Simulation summary

cubic In2O3, diffusion of O-site S via O vacancies, path: the lowest for long-range travel, charge +2 / DFT (PBEsol) (remark: not checked against measurements) / migration barrier: 2.24 eV
Cu [Fm-3m], Ti migration by the vacancy mechanism, on Cu's site, paired with a vacancy of Cu / RPBE on r²SCAN geometries (remark: not checked against measurements) / migration barrier (in all three dimensions): 0.64 eV / top of the highest hop in which the guest moves (above the lowest guest-vacancy pair): 0.56 eV / solute-vacancy binding energy (positive if they attract): 0.05 eV
Mo2C [#60], Al diffusion by exchange with a vacancy, replacing molybdenum, paired with a molybdenum vacancy, with a < c < b / optB86b-vdW on r²SCAN geometries (remark: not checked against measurements; activation energies built on it missed their lab check) / migration barrier (along [101]): 2.59 eV / upper bound on the migration barrier (within the (010) plane): 2.64 eV / upper bound on the migration barrier (in all three dimensions): 2.70 eV / top of the highest hop in which the guest moves (above the lowest guest-vacancy pair): 2.48 eV
CuAu-I ordered In0.5Ga0.5As [#115], diffusion of As-site N via As vacancies, an ordered alloy, path: the lowest for long-range travel along one line, charge +1 / DFT (PBEsol) (remark: not checked against measurements) / migration barrier: 2.24 eV
diffusion of the Si vacancy along the coincidence interface of tetragonal MoSi2(110) with N-terminated wurtzite AlN(000-1), matched at 4:9 surface cells, rotated by 0.1°, AlN strained by -2.8% and -3.1% / DFT (PBEsol) (remark: the same calculation in r2SCAN missed its lab check; an idealized interface) / migration barrier (along [-111]): 0.88 eV / migration barrier (in the plane, perpendicular to [-111]): 1.45 eV / migration barrier in the easiest direction minus the bulk's: 0.30 eV / migration barrier in the easiest direction minus the bulk's, plus the segregation energy: -0.88 eV
wurtzite ZnO [P63mc], K migration by the interstitial mechanism, path: the lowest for long-range travel within one plane, charge +1 / DFT (PBEsol) (remark: not checked against measurements) / migration barrier: 0.43 eV
TiN [#225], Fe diffusion by exchange with a vacancy, replacing nitrogen, with a nitrogen-site vacancy as its partner / RPBE on r²SCAN geometries (remark: not checked against measurements; activation energies built on it missed their lab check) / migration barrier (in all three dimensions): 2.10 eV / top of the highest hop in which the guest moves (above the lowest guest-vacancy pair): 0.53 eV
Al3Os2 [#139], Al interstitial / r2SCAN meta-GGA (remark: this method missed its lab check on diffusion in compounds; uses lower magnetic states in which it wasn't relaxed) / migration barrier (in the basal plane): 0.01 eV / activation energy of diffusion, formation plus migration (in the basal plane, stoichiometric crystal at 300 °C): 5.26 eV